ZnNaP in P-6m2 by MACE-MPA-0+D3(BJ) (machine-learned potential) => formation energy -0.38 eV per atom
ZnMgRbBO3Br2 in R3, constrained to the KMgZnBO3Br2 lattice by DFT-HSE06 => calculated energy band gap 5.62 eV
BeZnTe2 in P-4m2, +0.75% uniaxial strain along [001] by DFT-PBEsol => volume 25.0 A^3/atom
PtScLi in P2_1/m by DFT-HSE06 => volume 17.0 A^3/atom
MoBaS4 in I4_1/a by PET-OMAD-S (machine-learned potential) (remark: without LO-TO splitting) => top zone-centre optical mode 495 cm⁻¹
MgZrIrIn in F-43m by DFT (LDA) => conduction-band effective mass 1.04 mₑ
PbZrCaSrO6 in R3 by DFT-PBEsol => calculated energy band gap 2.47 eV
rhombohedral aluminium carbide, -1% (10-10) biaxial strain by DFT-PBEsol => strain energy 2.736 meV per atom, ⟨σ∥⟩ (tension positive) -3.694 GPa